DFT results

monoclinic zirconium dioxide, O interstitial complexed with an O interstitial (O_i–O_i), in its lowest form at each charge by r2SCAN (remark: the supercell may bias an open shell's anisotropy; not checked against measurements) → algebraically smallest eigenvalue of Pij, the elastic dipole tensor, in the +1 charge state with EF at the valence-band edge (positive if the crystal expands) 6.2 eV, elastic dipole tensor, middle principal component, q = +1, EF at VBM, positive if the defect expands the lattice 13.4 eV, maximum eigenvalue of the elastic dipole tensor Pij for q = +1 and EF = E_VBM (positive = expansive) 14.8 eV
Ti (titanium) in P6_3/mmc, no. 194, (01-19) slab, unreconstructed, vicinal to (0001) by LDA on rescaled PBEsol geometries (remark: not checked against measurements) → electron work function 4.25 eV [experiment: Ti (hcp, P63/mmc): work function 4.33 eV]